Calculated properties

β-Si3N4 (P63/m, hexagonal), substitutional Ge impurity at the Si site, charge 0 | DFT-r2SCAN | average partial charge from Bader analysis of 2 nitrogen atoms 3.4 Å away from the defect center: -2.33 e
wurtzite AlN (P63mc), O on N's site next to a vacancy of N, charge -2 | DFT-r2SCAN | atoms-in-molecules (AIM) charge of one nitrogen atom 3.6 Å from the defect's center: -2.38 e | average partial charge from Bader analysis of 2 nitrogen atoms 3.7 Å away from the defect center: -2.43 e | average partial charge from Bader analysis of 2 nitrogen atoms 4.0 Å away from the defect center: -2.40 e | average partial charge from Bader analysis of 2 nitrogen atoms 4.1 Å away from the defect center: -2.40 e | atoms-in-molecules (AIM) charge of one aluminum atom 4.2 Å from the defect's center: 2.40 e | average partial charge from Bader analysis of 2 nitrogen atoms 4.3 Å away from the defect center: -2.40 e
NH-terminated TiN(111) (1 ML of NH on the sites of the next N layer), surface N atom (bonded to 6 Ti; 2.3 Å below the surface's top heavy atom; one of 12 alike) | r2SCAN on r2SCAN+rVV10 geometries (remark: an idealized termination) | Bader atomic charge q(N) in the electronic ground state: -1.79 e | net Bader charge of the core-ionized nitrogen atom, core-hole charge included: -1.50 e
hexagonal GaN, substitutional S impurity at the N site next to a Ga vacancy, charge -2, atom: N with 3 Ga at 1.85 Å, 2.1 Å from the defect | DFT-r2SCAN | ground-state q_Bader(N): -1.58 e | N Bader charge variation ΔQ with respect to the perfect lattice: 0.03 e